First-principles data

r2SCAN run on amorphous Al₂O₃/bixbyite In₂O₃(001) heterostructure containing a near-interface C_O center with extra H, 2.5 Å into the bixbyite In2O3 from interface 1 (remark: one site in one model; the passivant doesn't stay bonded at the defect; its depth differs with its charge; this method missed its lab check) finished: O-H bond distance, charge state +7 = 0.980 Å, harmonic O-H stretching-mode wavenumber (q = +7) = 3410 cm-1, anharmonic O–H stretching frequency, charge state +7 = 3135 cm-1, harmonic O-D stretching-mode wavenumber in the +7 charge state = 2482 cm-1, anharmonic ν(O-D), q = +7 = 2337 cm-1
r2SCAN run on rhombohedral LaAlO₃ (#167), Mg atom occupying an Al lattice site neighboring a Sr atom occupying a La lattice site, charge 0 finished: Bader atomic charge at a single O site (distance to defect centre: 3.4 Å) = -0.83 e, Bader atomic charge at a single O site (distance to defect centre: 4.1 Å) = -1.57 e, Bader atomic charge at a single O site (distance to defect centre: 4.2 Å) = -1.56 e, Bader atomic charge at a single O site (distance to defect centre: 4.3 Å) = -1.56 e, Bader atomic charge at a single O site (distance to defect centre: 5.0 Å) = -1.57 e
r²SCAN+rVV10 + transition-state theory with a kT/h prefactor run on a regular Ga-O bond near the interface of amorphous SiO2 on β-Ga2O3(-201), 0.0 Å into the β-Ga2O3 from interface 1, total charge 0, reaction: Ga-O + HF → Ga-F + H-O (remark: one path at one site in one model; a route with other bond changes is lower; may include a change elsewhere in the stack; not checked against measurements) finished: log10 of the ZPE-corrected forward rate constant in s⁻¹ at 125 °C = 0.2, log10 of the ZPE-corrected forward rate constant in s⁻¹ at 400 °C = 5.6, log10 k_−1 (k_−1 in s⁻¹, reverse step, ZPE-corrected) at 125 °C = 1.8, log10 k_−1 (k_−1 in s⁻¹, reverse step, ZPE-corrected) at 400 °C = 6.6
HSE06 ΔSCF on r²SCAN geometries run on alpha-GaN, Sc atom occupying a Ga lattice site neighboring a Zn atom occupying a Ga lattice site, charge -1, atom: Sc with 4 N at 2.03 to 2.07 Å, part of the defect (remark: such values missed their lab check, which had only other elements) finished: Sc 2p core-level shift with respect to Sc_Ga in the 0 charge state = -0.55 eV